TASK run on MoNiRh (P6₃/mmc, #194) finished: density of states within about 0.2 eV of the Fermi level = 0.907 states/eV per atom, spin polarisation near the Fermi level = 62.14 %, largest spin moment on one atom = 0.693 μB
AFQMC run on BFS (P2₁/m, #11) finished: cohesive energy = 4.814 eV/atom
PBEsol+SOC run on Ti3Sn (Pm-3n) finished: density of states within about 0.2 eV of the Fermi level = 1.704 states/eV per atom
MACE-MPA-0 (machine-learned potential) run on Sc4TiO4 (I4/m) finished: volume = 12.4 Å³/atom